First-principles data

cubic Y2O3 [Ia-3], N on O's site next to Si on Y's site, charge +2, on the Y site with 6 O at 2.25 to 2.33 Å, atom: Y with 5 O at 2.17 to 2.27 Å and 1 N at 2.41 Å, 2.4 Å from the defect by r2SCAN ΔSCF (remark: such values missed their lab check, which had only other elements) → Y 3d core-level shift relative to the same site in the perfect crystal 0.44 eV, Y 3d core-level shift with respect to the site-averaged pristine bulk value 0.42 eV, Y 3d initial-state CLS vs. the equivalent site in defect-free bulk 0.47 eV, final-state contribution to the Y 3d core-level shift relative to the same site in the perfect crystal -0.03 eV
alpha-quartz GeO2 [P3121], Y on Ge's site next to Y on Ge's site, charge 0, atom: Y with 7 O at 2.10 to 3.02 Å, part of the defect by HSE06 ΔSCF on r2SCAN geometries (remark: such values missed their lab check, which had only other elements) → Y 3d core-level shift with respect to Y_Ge in the -1 charge state 2.07 eV
AlN, nearest-neighbor N_i–Y_Al pair, charge -3, atom: Y with 5 N at 2.13 to 2.40 Å, part of the defect by HSE06 ΔSCF on r2SCAN geometries (remark: such values missed their lab check, which had only other elements) → Y 3d core-level shift with respect to Y_Al in the 0 charge state -1.85 eV
HfO4Zr [Pc], nearest-neighbor Y_Zr–Y_Zr pair, polar orthorhombic phase, Hf and Zr in alternate (001) planes, charge 0, atom: Y with 8 O at 2.11 to 2.91 Å, part of the defect by HSE06 ΔSCF on r2SCAN geometries (remark: such values missed their lab check, which had only other elements) → Y 3d core-level shift with respect to Y_Hf in the -1 charge state 0.30 eV